{"formula": "CH4N2Se", "sg": "P4/nmm", "xc": "r²SCAN+D3(BJ)", "calculated Eg (direct) [eV]": 4.030}
{"formula": "CdSn2O2Cl2", "sg": "C2/m", "xc": "rev-vdW-DF2", "electron effective mass [m₀]": 0.49}